Calculated properties

## Ru(0001)-p(2×2)-O (θ = 1/4, hcp sites), C atom (bonded to 3 H and Hf) of intact adsorbed Hf(MeCp)2Me(OMe), adsorbate coverage of 0.57 per nm²
r2SCAN ΔSCF on r2SCAN+rVV10 geometries results
remark: its lab check passed, but had no case like this; at best metastable, as a reacted form is lower
C 1s core-level binding energy relative to EF (calibrated against one experimental peak): 282.57 eV

## monoclinic HfO2, hafnium-site magnesium complexed with hafnium-site scandium (MgHf–ScHf), charge 0, spin 1/2, about C1 symmetry, nucleus: Hf with 7 O at 2.03 to 2.30 Å, 2.3 Å from the atom with the most spin
PBEsol on HSE06 geometries results
spin density integrated over the atom's Voronoi cell: 0.000 electrons